First-principles data

DFT (r2SCAN) predicts that Mn at the Σ7 (21-30)[0001] symmetric tilt grain boundary in hcp Ru (substituting on the most open Ru site, one solute atom per 0.61 nm²) (remark: this method missed its lab check) has an E_seg relative to a substitutional site in bulk Ru (negative if bound) of -0.72 eV.